Computed values

Co6 Ru1 [C2/m, no. 12]; PBEsol; a: 7.860 Å; cell parameter along the b axis: 3.493 Å; unit-cell edge length c: 5.532 Å; ρ: 10.04 g/cm³; average nearest-neighbour interatomic distance: 2.438 Å; angle between the a and c axes of the conventional cell: 97.90 °
Fe2 O6 Ru1 Sc1 [R3, no. 146], neutral Fe antisite on the Sc site, 40-atom cell, chemical potentials of the pure elements; PBE (remark: doubtful); defect formation energy: 5.36 eV
ordered W0.5Mo0.5S1.5Se0.5, Sc substitutional on Mo in a sheet, dopant: Sc, 25%; r2SCAN (remark: doubtful: the moment doesn't fit the electron count, so bands are partly filled on this k-mesh); total magnetization of the cell: 0.556 μ_B; largest atomic spin magnetic moment: 0.194 μ_B
ordered Hf0.75Zr0.125Ti0.125O2 [Amm2, no. 38]; PBEsol (remark: doubtful); electron band mass: 3.63 m_e
BaZrO3 [I4/mcm]; PBEsol; a: 5.923 Å; unit-cell edge length c: 8.385 Å
VNbO5 [Pmc21]; PBE; E_form: -2.41 eV per atom
2H-germanium, (10-10) surface plane, 3.5 Å film with H-terminated surfaces; PBE; E_vac − E_VBM: 4.35 eV
Al1 C2 Ta2 Ti1 [P3m1, no. 156], Nb substitutional on Ta (site 2 of 4), dopant: Nb, 8.33%; PBEsol; a: 3.085 Å; unit-cell edge length c: 18.71 Å; average bond length at the dopant site (3 nearest neighbors): 2.147 Å; relative change in volume per atom: 0.044 %